Calculated properties

formula & space group & system & theory & calculated smallest direct gap [eV] \\
\hline
KCuS2 & Cmcm & (100) surface, 5.4 Å film & PBEsol+D3(BJ) & 0.906 \\
La$_{2}$ScAlO$_{6}$ & R$\bar{3}$ & (11$\bar{2}$0)-oriented surface, 8.4 Å thin film & DFT-PBE & 3.772 \\